Simulation summary

We ran r2SCAN+D3(BJ) on a sheet of α-MgCl2 [R-3m] (2 layers) and found that its electron effective mass is 0.38 m_0.
When a F dopant on an O site (site 1 of 4) in monoclinic TaLa2KO6 [C2/m, monoclinic] (1 in 24) is calculated with r²SCAN, the ΔE_sub is 0.30 eV.
We ran HSE06 on hexagonal InNbTaC [P-6m2, hexagonal] and found that its density of states N(E) averaged over approximately E_F ± 0.4 eV is 0.336 states/eV per atom.
When the (11-20) surface of Ta2CN [P-6m2] (4.5 Å film) is calculated with HSE06 (remark: doubtful: it includes the strain energy of another functional's geometry), the specific surface energy is 3.17 J m⁻².
We ran MS0 on Lu substituting for La in LaInOSe2 [Aem2] (1 in 8) (remark: doubtful: it includes the strain energy of another functional's geometry) and found that its ΔE_sub is 0.89 eV.
When tetragonal AlPdZr2 [P4/mmm, tetragonal] is calculated with PBEsol+DMFT, the maximum long-time d-shell magnetic moment in the paramagnetic phase is 0.000 Bohr magnetons, the maximum short-time (τ = 0) d-shell moment is 0.791 Bohr magnetons and the mass enhancement m*/m is 1.006.
When cubic AuPtCaSr [F-43m, cubic] is calculated with LDA, the lowest Γ-point phonon frequency excluding acoustic modes (imaginary reported as negative) is 68.95 1/cm.
When the (11-20) face of rhombohedral Zn3MgSe3Te [R3m, rhombohedral] (4.1 Å film) is calculated with r²SCAN, the calculated direct band gap is 3.027 eV.
We ran GGA-PBEsol on cubic Y4CaBaO8 [F-43m, cubic] and found that its average volume per atom is 16.4 Å^3/atom.
We ran AM05 on the (11-20) face of rhombohedral ZnHg2MgS4 [R3m, rhombohedral] (10.1 Å film) and found that its E_vac − E_VBM is 5.73 eV.
We ran MS1 on Ba2Pt5Si [I4mm] and found that its density of states N(E) averaged over approximately E_F ± 0.4 eV is 0.363 states/eV per atom.
When a neutral vacancy on the Cd sublattice (site 4 of 6) in rhombohedral HgCd6S6Se [R3m, rhombohedral] (42-atom cell) is calculated with LDA, the calculated energy gap between occupied and unoccupied states is 0.000 eV.
We ran vdW-DF3-opt2 on In8Se [I4/mmm] (remark: doubtful: it includes the strain energy of another functional's geometry) and found that its formation energy per atom is -0.06 eV atom⁻¹.
We ran GGA-PBEsol on monoclinic V2Mg2O7 [C2/m, monoclinic] (remark: doubtful) and found that its electron effective mass is 2.25 m_0.
We ran GGA-PBEsol on the (11-20) surface of Ti2Ta2Ru3Cu [R3m] (10.9 Å film) and found that its calculated bandgap energy is 0.00 eV.
We ran r²SCAN on a Hg dopant on an Al site (site 3 of 6) in trigonal Al6Cu3Mn [P3m1, trigonal] (1 in 24) and found that its density of states N(E) averaged over approximately E_F ± 0.4 eV is 0.279 states/eV per atom, its spin polarization near E_F is -28.05 % and its largest on-site spin moment is 2.561 Bohr magnetons.